First-principles data

We ran DFT-PBEsol on Al8 Co2 Ta1 Ti1 in Imm2, #44 and found that its volume is 14.3 Å³/atom.